Calculated properties

tetragonal CsRbH₂ (space group P4/mmm, tetragonal), -1.2% (110) biaxial strain / HSE06@PBE / calculated electronic band gap 3.57 eV
Cd4Te3S (space group Pm-3m) / SCAN / calculated electronic band gap 0.00 eV